Nb-Co-Zn compound Nb2Co3Zn2 [R-3m], (10-11) facet, thickness t = 10.7 Å by r2SCAN meta-GGA => mean distance to the nearest neighbour 2.391 Å, distance between the film's outermost nuclei 9.663 Å, shortest distance between two atoms 2.279 Å
MnRuP4 (manganese ruthenium phosphide) [P2/m] by r2SCAN meta-GGA => mean distance from P to its 4 nearest neighbours 2.310 Å
Ta2NbVO10 (tantalum niobium vanadium oxide) [Amm2] by HSE06 hybrid DFT => theoretical widest gap near the Fermi level 3.478 eV, theoretical gap between filled and empty levels 3.478 eV
SrGa2Si2 (strontium gallium silicide) [P-3m1], (11-20) facet, thickness t = 6.3 Å by DFT (PBEsol) => density of states within about 0.2 eV of the Fermi level 0.301 states/eV per atom
Ta-Ir compound Ta4Ir5 [I4/mmm] by TM => density of states within about 0.4 eV of the Fermi level 0.641 states/eV per atom
ZrW2O8 (zirconium tungstate) [P-3m1], 2D sheet, 2-layer by mBEEF => electron affinity 5.75 eV
Zr3S4Se2 [P-3m1], substitutional bromine impurity at the selenium site (Br_Se), 1 out of 14 by rVV10 => substitution energy -0.58 eV
Rh4Cu [R-3m] by DFT (PBEsol) => density of states within about 0.2 eV of the Fermi level 1.175 states/eV per atom, shear modulus (Hill average) 139.2 GPa, Young's modulus (Hill average) 355.3 GPa, elastic constant C11 494.9 GPa, elastic constant C12 168.6 GPa, elastic constant C13 143.9 GPa
Rh-Co-Pt compound RhCo6Pt [P4/mmm], neutral vacant rhodium site (Va_Rh), 32-atom cell, chemical potentials of the pure elements by r2SCAN meta-GGA => formation energy 2.13 eV
InGeTe3 [R-3] by MACE-MPA-0+D3(BJ) (machine-learned potential) => volume 30.4 Å³/atom
Ti-Ta-W-Mo compound Ti2TaW2Mo4 [C2/m], (100) facet, thickness t = 6.4 Å by r2SCAN+SOC => theoretical band gap 0.00 eV
Ca-La-Ga compound Ca2LaGa6 [P6/mmm] by DFT (PBEsol) => density of states within about 0.2 eV of the Fermi level 0.531 states/eV per atom, shear modulus (Hill average) 39.98 GPa, Young's modulus (Hill average) 97.38 GPa, elastic constant C11 140.2 GPa, elastic constant C12 37.27 GPa, elastic constant C13 34.54 GPa
CoSn2 [I4/mcm] by PBEsol+DMFT => largest lasting moment of a d shell in the paramagnet 0.180 μB, largest instantaneous moment of a d shell 1.393 μB, mass enhancement of the quasiparticles 1.364
SrCl4 (strontium chloride) [P-1], (100) facet, thickness t = 10.2 Å by PBEsol+D3(BJ) => electron affinity 4.85 eV
Mn-Rh-Al compound MnRh2Al3 [P4/mmm], (101) facet, thickness t = 11.2 Å by HSE06 hybrid DFT (remark: doubtful) => work function 3.92 eV
Y2ScTe2 (yttrium scandium telluride) [P4/mbm], substitutional titanium impurity at the yttrium site (Ti_Y), 1 out of 12 by HSE06 hybrid DFT => substitution energy 1.72 eV
Mn-Fe compound MnFe8 [I4/mmm], (100) facet, thickness t = 8.4 Å by PET-OMat-S (machine-learned potential) => surface energy 2.76 J/m2
ordered Hf0.5Zr0.25Ti0.25N [C2/m], (010) facet, thickness t = 4.7 Å by DFT-LDA => work function 3.25 eV
Ta-Pd compound TaPd8 [I4/mmm] by DFT (PBEsol) => elastic constant C33 273.6 GPa, elastic constant C44 110.1 GPa, Poisson's ratio (Hill average) 0.342, longitudinal speed of sound in a polycrystal 4.950 km/s, transverse speed of sound in a polycrystal 2.427 km/s, elastic Debye temperature 331.2 K
YPt2Cu [I4/mmm], (100) surface, 8.2 Å film by DFT (PBEsol) => surface energy 1.72 J/m2
CaCuO2 (calcium copper oxide) [Cmcm], (001) facet, thickness t = 7.7 Å by HSE06 hybrid DFT => theoretical smallest direct gap 1.272 eV
ordered Sc2S0.5Se2.5 [C2/m] by DFT (PBEsol) (remark: doubtful: it relaxed to a cell whose proportions differ from the given one's by over 8%) => density of states within about 0.4 eV of the Fermi level 0.180 states/eV per atom
Fr2PdH6 (francium palladium hydride) [Fm-3m], (110) facet, thickness t = 6.4 Å by r2SCAN meta-GGA => surface energy 0.16 J/m2
Cr-Rh compound CrRh7 [Fm-3m], neutral antisite rhodium on the chromium sublattice (Rh_Cr), 32 atoms per supercell by r2SCAN meta-GGA (remark: doubtful) => density of states within about 0.4 eV of the Fermi level 1.146 states/eV per atom, spin polarisation near the Fermi level 8.89 %, net spin moment of the cell 3.949 μB, largest spin moment on one atom 2.900 μB